Calculated properties

Crystal; Space group; System; Theory; Remark; Result
C6H3F3; #15; P = 6 GPa; HSE06+D3(BJ); doubtful; hole effective mass (harmonic mean over directions) 3.098 m₀
Bi2MgK2Rb2; #166; -; DFT-r2SCAN; -; hole effective mass (harmonic mean over directions) 1.384 m₀
ZnAsP; I212121; -; mBEEF; -; hole effective mass (harmonic mean over directions) 0.260 m₀
C14H8Se2; #14; (100)-plane biaxial strain: +1%; DFT (LDA); -; hole effective mass (harmonic mean over directions) 3.361 m₀
MnRaTeO6; #149; P = 6 GPa; AK13; -; "hole effective mass (harmonic mean over directions) 2.667 m₀; maximum spin magnetic moment on a single atom 2.902 μ_B"
BaGeS2O8; R-3m; -; DFT-PBEsol; -; hole effective mass (harmonic mean over directions) 1.699 m₀
GaSc3Se3S3; #146; -; MS0; -; hole effective mass (harmonic mean over directions) 0.570 m₀
SrPb4Se4S; Immm; -; DFT-PBEsol; -; hole effective mass (harmonic mean over directions) 0.164 m₀
PbCaK2I6; #225; -; PBEsol+D3(BJ); doubtful; hole effective mass (harmonic mean over directions) 1.087 m₀
Cd3STe2; #44; (001)-plane biaxial strain: -2%; r²SCAN+rVV10; doubtful; hole effective mass (harmonic mean over directions) 0.223 m₀
BiSr4Br5; #12; -; DFT-PBEsol; -; "hole effective mass (harmonic mean over directions) 0.424 m₀; shear modulus (VRH average) 8.32 GPa; aggregate Young's modulus Y (VRH) 20.63 GPa; Poisson's ratio (Hill) 0.240; longitudinal sound velocity vl (polycrystalline) 2.397 km s⁻¹"
CH4N2S; P21212; -; vdW-DF-cx; doubtful; hole effective mass (harmonic mean over directions) 1.865 m₀
BiRh2AsS2; #4; -; mBJ; -; hole effective mass (harmonic mean over directions) 0.437 m₀
SnGa2I6; #146; -; r²SCAN+D3(BJ); -; hole effective mass (harmonic mean over directions) 1.183 m₀
C6H6N2O2Te; #2; P = 2 GPa; HSE06+D3(BJ); doubtful; hole effective mass (harmonic mean over directions) 1.793 m₀
Mg2CaBN3; #139; -; DFT (LDA); -; hole effective mass (harmonic mean over directions) 0.892 m₀